Crystal; Space group; System; Theory; Remark; Result
Ru(0001), with a quarter layer of O in hcp hollows (2×2); -; "S atom (bonded to H and C, and to Ru of the surface; donating an H bond to O) of intact adsorbed EtSH, coverage 0.99 per nm²"; PBEsol ΔSCF on r²SCAN+rVV10 geometries; not checked against measurements; core-level S 2p3/2 binding-energy shift (relative to S bonded to H and C in gaseous EtSH, after adding the adsorbate-free surface's work function) -0.64 eV
H₃O⁺-assisted Si–O bond cleavage by H₃PO₄ in the low-k organosilicate cluster model Si(CH₃)(OH)₂-OSiH₃ in aqueous solution; -; explicit solvation by 3 extra waters, 1 molar etchant in preassociated form, associative channel; ωB97M-V/SMD//B3LYP-D4; "this method missed its lab check; the change with temperature is unreliable"; "Gibbs free energy barrier at 80 °C (largest rise from the reactants or any preceding minimum) 86.9 kJ/mol; log10 of the per-bond transition state theory rate in s⁻¹ at 80 °C with 1 M preformed etchant complex 0.0; Gibbs free energy barrier at 160 °C (largest rise from the reactants or any preceding minimum) 103.8 kJ/mol; log10 of the per-bond transition state theory rate in s⁻¹ at 160 °C with 1 M preformed etchant complex 0.4"
HNEtMe adsorbed on α-cristobalite SiO2(101) with 4.9 single silanols per nm²; -; non-dissociative adsorption, θ = 0.61 nm⁻²; HSE06-D3//r²SCAN+rVV10; "the same calculation in r2SCAN+rVV10 missed its lab check; at best metastable, as a reacted form is lower in r2SCAN+rVV10"; ΔE_ads (negative means binding) -0.96 eV
surface reaction TiF₄* + AlCl₂* → AlCl₂F* + TiF₃* on the Al-terminated γ-TiAl(110) surface; -; -; harmonic transition-state theory on RPBE//rev-vdW-DF2; -; "log10 of the forward rate constant in s⁻¹ at 200 °C, per site at unit coverages 6.5; log10 of the forward rate constant in s⁻¹ at 300 °C, per site at unit coverages 7.6; log10 of the forward rate constant in s⁻¹ at 400 °C, per site at unit coverages 8.4"
reaction of aqueous HF plus H₃O⁺ that breaks the Ta–N bond in a TaO(OH)₂-NHTaO(OH)₂ cluster representing the oxidized surface of tantalum nitride; -; with 3 extra waters treated explicitly, 1 mol L⁻¹ preassembled etchant, metal first coordinates the incoming group; ωB97M-V/C-PCM//B3LYP-D4; "this method missed its lab check; includes the metal's uptake of water; the metal may hold too few waters; forms with a further bridge, which can be much lower, were left out"; "ΔG(separated reactants → reactant complex) at 25 °C -150.5 kJ/mol; Gibbs free energy difference ΔG at 25 °C of transition state 1 (Ta-F formation accompanied by H transfer) with respect to the sum of the isolated reactants -146.2 kJ/mol; free energy at 25 °C of the intermediate with the bond unbroken and a new non-aqua ligand on the metal centre, relative to the isolated reactants -212.6 kJ/mol; ΔG_TS2 relative to the free reactants (Ta-N breaking, T = 25 °C) -148.8 kJ/mol; G_rel of the product complex (25 °C, reference: infinitely separated reactants) -259.4 kJ/mol"
gas-phase reaction Ti(N(CH3)2)4 → Ti(N(CH3)2)3 + N(CH3)2; -; -; CCSD(T)//PBE0-D3(BJ); not checked against measurements; enthalpy change for the reaction at 298 K 350.7 kJ/mol
rhodium–antimony neutral-atom pair in isolation; -; lowest electronic state found, interaction energy divided by the bare nuclear Coulomb repulsion; scalar-relativistic r²SCAN; not checked against measurements; "Coulomb screening function at an internuclear distance of 0.35 Å 0.0931; Coulomb screening function at an internuclear distance of 0.4 Å 0.0733; Coulomb screening function at an internuclear distance of 0.45 Å 0.0595; Coulomb screening function at an internuclear distance of 0.5 Å 0.0492; Coulomb screening function at an internuclear distance of 0.6 Å 0.0337; Coulomb screening function at an internuclear distance of 0.7 Å 0.0225"
HfO₂; P2₁/c, monoclinic; baddeleyite phase, a < b < c, β = 100°, equibiaxial tensile strain in the (100) plane, relaxed along the plane normal; HSE06 on r²SCAN geometries; "not checked against measurements; the functionals may not fail in the same way"; theoretical biaxial strength estimated at the peak-stress strain from r2SCAN 13.6 GPa
B-Ta₂O₅; -; interstitial titanium atom; r²SCAN; this charge state isn't settled; "Bader charge of the Ti atom in charge state +2 1.93 e; Bader charge of the Ti atom in charge state +1 1.83 e; Bader charge of the Ti atom in charge state 0 1.74 e"
gaseous In(vinyl)2; -; name: divinylindium; binary-encounter-Bethe (BEB) theory on Hartree-Fock orbitals with an ωB97M-V threshold; not checked against measurements; "maximum total electron-impact ionization cross section 14.2 Å²; electron ionization (EI) cross-section peak energy 70 eV"
amorphous InZnO_x (In/Zn = 1/5); -; "Zn atom (neighbours O at 1.97, 1.97, 1.99 and 2.02 Å; nearest metal Zn at 2.89 Å; 3.48 Å from the defect) at an O vacancy (charge +2; the missing O was bonded to 4 Zn; nearest metals Zn at 1.9 Å, Zn at 2.0 Å, Zn at 2.1 Å, Zn at 2.5 Å and Zn at 2.9 Å)"; r²SCAN ΔSCF; "not checked against measurements; a learned potential made the glass; without the cell's charged background, about 0.2 eV higher per unit of positive charge"; Zn 2p chemical shift in binding energy, referenced to the average of all Zn sites in the defect-free film -0.07 eV
Bi3 cluster on H-terminated Si(111) (one H per top Si atom); -; lowest-lying isomer found, unreacted with the support; rev-vdW-DF2; the same calculation in r2SCAN+rVV10 missed its lab check; binding energy per atom relative to free atoms (positive = bound) 1.89 eV
single Ti-for-Co substitution 0.2 Å under the mixed Al–Co termination of CoAl(110); -; -; rev-vdW-DF2; this method missed its lab check on pure metals; "substitution energy of Ti for Co relative to solid Ti and ferromagnetic bulk Co 0.54 eV; solute segregation energy (zero at the corresponding site 4.1 Å deep, negative where this site is more stable) -1.11 eV"
La substituting for Hf paired with an O vacancy at the 180° domain wall on (110) in polar orthorhombic (Pca2₁) HfO₂; -; with the tetragonal pattern reversed and the polar layers in register, charge +1, defect at (0, 0, 0) and (0.25, -0.25, 0.25) of the non-polar parent's cell, 3-fold O site, one defect per 73 Å² of wall; r²SCAN+rVV10; -; "minimum bond length at La in the minimum-energy configuration at the domain wall 2.19 Å; Bader atomic charge of La in the minimum-energy configuration at the domain wall 2.12 e; distance from La to its nearest bonded neighbour in the preferred domain 2.18 Å; Bader charge on La in the energetically favored domain 2.11 e"
ScSi; Cmcm, orthorhombic; Sc excess of 0.2 at.%; RPBE + transition-state theory with r²SCAN vibrations; "the same calculation in r2SCAN missed its lab check on diffusion in compounds; a lower path may exist"; "E_a(Sc, ∥ c, 300 °C) for net transport, non-tracer 1.76 eV; log₁₀(D_c / cm² s⁻¹) for net Sc transport at 100 °C (non-tracer) -27.6; log₁₀(D_c / cm² s⁻¹) for net Sc transport at 300 °C (non-tracer) -19.3; log₁₀(D_c / cm² s⁻¹) for net Sc transport at 400 °C (non-tracer) -17.0"
H-covered Ge(100)-(2×1) at 1 ML (one H per dimer atom); -; reaction Ge-H* + MoO2Cl2 → Ge-MoO2Cl* + HCl (ligand exchange on a hydrogen-ended surface), surface supercell of 1.28 nm²; RPBE//r²SCAN+rVV10; not checked against measurements; "binding energy before reaction (negative if bound) 0.39 eV; overall reaction energy, from separated reactants to separated products 0.84 eV; reaction energy ΔE, separated reactants → adsorbed products (before desorption) 1.03 eV; desorption energy of the gas-phase product -0.19 eV"
InGaZnO₄ quenched into the amorphous state at 270 K ps⁻¹; -; Ga atom (bonded to 4 O at 1.80 to 1.89 Å) (the lower in coupling of 2 such), no defects, quench #2; r²SCAN; "such values missed their lab check; a learned potential made the glass"; "nuclear quadrupole coupling constant C_Q of ⁷¹Ga 16.0 MHz; quadrupolar asymmetry parameter η_Q 0.75"
aqueous oxidation of the Si-H bond of SiH-H on an edge of a ten-atom cage cut from silicon and capped with H, as on a (100) face (a cluster model of silicon) by HO2⁻; -; stepwise oxidative pathway, 1 M etchant, 3 added explicit waters; r²SCAN-D4/SMD//B3LYP-D4; this method missed its lab check; "ΔG(separated reactants → reactant complex) at 25 °C 28.6 kJ/mol; activation free energy from the separated reactants to the first transition state (Si–O bond formation) at 25 °C 34.7 kJ/mol; relative Gibbs energy of the intermediate adduct (25 °C, separated reactants taken as zero) 10.6 kJ/mol; second transition-state free energy at 25 °C for oxygen–hydrogen bond formation with hydrogen transfer and cleavage of the Si–H and O–O bonds, referenced to infinitely separated reactants 30.7 kJ/mol; G_rel of the product complex (25 °C, reference: infinitely separated reactants) -413.6 kJ/mol"
amorphous InGaO_x (In/Ga = 1/2); -; "In atom (neighbours O at 2.10, 2.13, 2.15, 2.15 and 2.23 Å; nearest metal Ga at 3.18 Å; 3.82 Å from the defect) at an O vacancy holding one H (charge 0; as H on metal; the missing O was bonded to 3 In and 1 Ga; nearest metals Ga at 1.8 Å, In at 2.2 Å, In at 2.4 Å, In at 2.8 Å and Ga at 3.0 Å)"; LAK on r²SCAN geometries; "a learned potential made the glass; this form is never the stable one in HSE06"; "s-orbital spin population in the atom's PAW sphere 0.003 electrons; l = 1 projected spin population in the atom's PAW augmentation sphere 0.002 electrons; d component of the site-projected spin magnetisation (PAW sphere) 0.001 electrons"
selenium–rhodium neutral-atom pair in isolation; -; lowest state found, a positive value means Rh is the positive end of the dipole; scalar-relativistic r²SCAN; -; "dipole moment μ at an interatomic distance of 0.7 Å -2.12 D; dipole moment μ at an interatomic distance of 0.8 Å -1.87 D; dipole moment μ at an interatomic distance of 0.9 Å -0.70 D; dipole moment μ at an interatomic distance of 1 Å -1.80 D; dipole moment μ at an interatomic distance of 1.1 Å -1.12 D; dipole moment μ at an interatomic distance of 1.2 Å -0.43 D"
body-centered cubic Mo; -; vacancy-mediated indium diffusion on the molybdenum sublattice, path: the lowest for long-range travel; PBEsol; this method missed its lab check; "migration barrier at a hydrostatic volumetric strain of -1.5% 1.565 eV; migration barrier at a hydrostatic volumetric strain of +1.5% 1.558 eV; migration energy at -2% biaxial strain in the (110) plane for the most favorable orientation 1.465 eV; migration energy at +2% biaxial strain in the (110) plane for the most favorable orientation 1.496 eV; E_m under [100] uniaxial stress at -1% strain (most favourable orientation) 1.545 eV; E_m under [100] uniaxial stress at +1% strain (most favourable orientation) 1.548 eV"
a-InGaZnO (In:Ga:Zn = 10:1:1); -; "O atom (bonded to 3 In and 1 Zn; 3.85 Å from the defect) at an O vacancy holding one H (charge -1; as H on metal; the missing O was bonded to 4 In; nearest metals In at 1.7 Å, In at 1.9 Å, In at 2.2 Å, In at 3.1 Å and In at 3.7 Å)"; r²SCAN; "not checked against measurements; a learned potential made the glass; it may ionize in a larger cell; metals trap two of the electrons, and in HSE06 such forms are almost never as stable as charge +1; without the cell's charged background, about 0.2 eV higher per unit of positive charge; with the core hole its sign may differ"; "initial-state O 1s core-level binding energy shift relative to the O average in the defect-free film 0.17 eV; initial-state chemical shift of the O 1s XPS binding energy from the same atom's defect-free value 0.00 eV"
the aqueous cleavage of the In-O bond of In(OH)F(H2O)-OIn(OH)2(H2O) (a cluster model of In2O3) by HF2⁻; -; 3 further explicit waters, etchant at 1 mol/L, a path on which the metal first binds the new group; LC-ωPBE-D3(BJ)/SMD//B3LYP-D4; "this method missed its lab check; the change with temperature is unreliable; rough, as its top isn't a saddle; the metal has fewer neighbors than in many solids, so may react far more easily than its film; the metal may hold too few waters; ωB97M-V's barriers on metals are below measured ones; forms with a further bridge, which can be much lower, were left out"; base-10 logarithm of the per-bond Eyring rate in s⁻¹ at 80 °C and an etchant concentration of 1 mol L⁻¹ 6.6
a-InGaZnO (In:Ga:Zn = 3:1:1); -; "In atom (neighbours O at 2.18, 2.19, 2.21, 2.23 and 2.34 Å; H at 1.86 Å; nearest metal Zn at 3.02 Å; 1.86 Å from the defect) at interstitial H (charge -1; as H on metal; nearest metals In at 1.9 Å, In at 2.1 Å, In at 2.9 Å, In at 3.2 Å and In at 3.7 Å)"; r²SCAN; "such values missed their lab check, which had only other elements; a learned potential made the glass; usually not the lowest form at this charge; includes a lasting rearrangement of the glass; the sign means little, as η is near 1"; "nuclear quadrupole interaction constant C_Q(¹¹⁵In) -184 MHz; quadrupolar asymmetry parameter η_Q 0.94"
clean gold (111) surface; -; reaction SiMe3(NMe2) → SiMe3* + NMe2* (dissociative adsorption), surface supercell of 1.16 nm²; r²SCAN+rVV10; this method missed its lab check on barriers; "activation energy from the adsorbed state 1.93 eV; E_TS relative to separated reactants 0.93 eV; overall reaction barrier, maximum energy rise from any state to a subsequent state 1.93 eV"
tetragonal rutile SnO₂; -; boron-on-oxygen substitution; HSE06; -; "minimum B–O interatomic distance in charge state +5 1.48 Å; magnitude of the B displacement from its lattice site for defect charge +5 1.84 Å; minimum B–O interatomic distance in charge state +3 1.49 Å; magnitude of the B displacement from its lattice site for defect charge +3 2.99 Å"
B1-phase GaN with Zn occupying 12.5% and Si occupying 12.5% of cation sites; -; unstressed, disorder represented by a single Ga₃₆Zn₆Si₆N₄₈ quasirandom cell; r²SCAN; not checked against measurements; lattice parameter a 4.202 Å
the transition state of the gas-phase abstraction SiH3N(CH3)2 + CH3 → SiH2N(CH3)2 + CH4; -; doublet path; ωB97X-D3(BJ); -; "imaginary frequency magnitude 1042 cm-1; q_Hirshfeld (first reactant fragment) 0.04 e; N_α − N_β on the first reactant fragment 0.35"
C* on Si-precovered, Ni/Si-terminated NiSi(111) (13.0 Si*/nm²); -; A = 1.16 nm²; optB88-vdW//rev-vdW-DF2; "the same calculation in rev-vdW-DF2 missed its lab check on clean surfaces; the surface itself rearranges"; "formation energy relative to CH₄(g) and H₂(g) 2.25 eV; adsorption energy difference from the bare surface (positive if weaker) 0.28 eV"
amorphous In-Ga-Zn oxide (In:Ga:Zn = 1:2:1); -; "O atom (bonded to 1 In, 1 Ga and 2 Zn; 3.08 Å from the defect) at interstitial H (charge -1; as H on metal; nearest metals Zn at 1.6 Å, In at 1.9 Å, Ga at 2.8 Å, In at 2.9 Å and In at 2.9 Å)"; HSE06 on r²SCAN geometries; "such values missed their lab check; a learned potential made the glass; usually not the lowest form at this charge"; ¹⁷O QCC (C_Q) -2.92 MHz
subsurface H_i in CuAl₂(001) (θ phase, Al termination); -; hydrogen overlayer of 9.6 atoms/nm² (7 per cell), most loosely bound atom at its most stable interstitial site 2.15–5 Å deep, others left adsorbed; r²SCAN+rVV10 on rescaled rev-vdW-DF2 geometries; the same calculation in rev-vdW-DF2 missed its lab check on pure metals; energy difference ΔE with respect to H at the surface adsorption site 0.47 eV
Al₇GaN₈; Cm, monoclinic; interstitial ruthenium atom, alloy with ordered site occupancies; HSE06; "a lower state may be missing; less sure for a partly filled d or f shell; the host's gap may be too narrow; this method missed its lab check"; "(3+/2+) triple donor level above the valence band 0.53 eV; (3+/2+) triple donor level below the conduction band 4.70 eV; (2+/+) double donor level above the valence band 3.31 eV; (2+/+) double donor level below the conduction band 1.92 eV; (−/2−) double acceptor level above the valence band 4.73 eV; (−/2−) double acceptor level below the conduction band 0.50 eV"